DFT results

DFT-HSE06 run on HgCd2SeTe2 (11-20) [P3m1], 9.0 Å film finished: IP = 5.80 eV
DFT (LDA) run on HfSTe [P3m1], neutral vacant S site, 27-atom cell (remark: doubtful) finished: mean density of states in a window of roughly ±0.4 eV centred on E_F = 0.374 states/eV per atom